- amorphous In-Ga mixed oxide with a molar In-to-Ga ratio of 1:2, O atom (bonded to 1 In and 3 Ga; 3.93 Å from the defect) at an O vacancy with one H 3.6 Å away (charge -1; as H on metal; the missing O was bonded to 1 In and 2 Ga; the metals nearest to the vacant site are In at 1.5 Å, Ga at 1.7 Å, In at 2.5 Å, Ga at 3.0 Å and Ga at 3.3 Å): LAK on r²SCAN geometries (remark: such values missed their lab check; a learned potential made the glass; metals trap two of the electrons, and in HSE06 such forms are almost never as stable as charge +1) quadrupole coupling C_Q of ¹⁷O 2.73 MHz